Ge4La2Rh5 in Fmmm, orthorhombic / r2SCAN meta-GGA / bare plasma frequency ωpl: 3.47 eV / √⟨v_F²⟩: 4.35 ×10⁵ m/s / product of electrical resistivity ρ and carrier mean free path λ: 19.9 ×10⁻¹⁶ Ω m² / smallest intraband plasma frequency: 2.41 eV / maximum plasma energy ħω_p: 4.88 eV / product of resistivity and electron mean free path along the most favourable axis: 11.4 ×10⁻¹⁶ Ω m²
HfInSc6 in P4/mmm, tetragonal / r2SCAN meta-GGA / interband ε2 at 0.5 eV: 62 / interband ε2 at 0.75 eV: 57 / interband ε2 at 1 eV: 52 / interband ε2 at 1.25 eV: 31 / interband ε2 at 1.5 eV: 24 / interband ε2 at 2 eV: 16
BiCaPd2 in Pmmn, orthorhombic / r2SCAN meta-GGA / average atomic basin volume of calcium from Bader analysis: 13.7 Å³ / average atomic basin volume of palladium from Bader analysis: 22.4 Å³ / average atomic basin volume of bismuth from Bader analysis: 28.1 Å³
Ag2HF3 in P-1 / r2SCAN meta-GGA / average atomic basin volume of silver from Bader analysis: 17.8 Å³ / average atomic basin volume of hydrogen from Bader analysis: 0.8 Å³ / average atomic basin volume of fluorine from Bader analysis: 13.1 Å³
LaNi4Zn in F-43m / r2SCAN meta-GGA / PDOS(EF) of lanthanum 5d orbitals per eV per atom of La: 0.16 / PDOS(EF) of lanthanum 4f orbitals per eV per atom of La: 0.067 / PDOS(EF) of nickel 3d orbitals per eV per atom of Ni: 0.51 / PDOS(EF) of zinc 3d orbitals per eV per atom of Zn: 0.002
MnNa2Se6V2 in C2/m, monoclinic / r2SCAN meta-GGA / bare plasma frequency ωpl: 0.26 eV / √⟨v_F²⟩: 0.91 ×10⁵ m/s / product of electrical resistivity ρ and carrier mean free path λ: 715 ×10⁻¹⁶ Ω m² / smallest intraband plasma frequency: 0.20 eV / maximum plasma energy ħω_p: 0.30 eV / product of resistivity and electron mean free path along the most favourable axis: 555 ×10⁻¹⁶ Ω m²
LaNiPtSn2 in P4/nmm / r2SCAN meta-GGA / formation energy from the elements: -0.77 eV atom⁻¹
Cl2IRb3 in P-3m1, trigonal / r2SCAN+rVV10 shifted to the HSE06 gap / long-wavelength limit of the optical refractive index n∞: 1.62 / electronic contribution to the dielectric constant: 2.61 / real part of the complex refractive index at 589 nm: 1.64 / Δn (long-wavelength limit): 0.007 / Δn at 589 nm: 0.008 / Abbe number (νd): 36